DFT results

- rhombohedral Sb2Te3 in R-3m, magnesium at an interstitial site (Mg_{i}): DFT-HSE06 closest magnesium–tellurium distance, charge state +2 2.92 angstrom
- trigonal Te, magnesium at an interstitial site (Mg_{i}): DFT-HSE06 closest magnesium–tellurium distance, charge state +2 2.83 angstrom, closest magnesium–tellurium distance, charge state 0 2.74 angstrom